First-principles data

Within PET-MAD corrected by r²SCAN, by classical dynamics at 300 K, Zr8Pb5C6 in P2/m (temperature: 1200) is found to have a linear CTE at 300 K (MD, DFT-corrected potential) of 11.0 ppm/°C.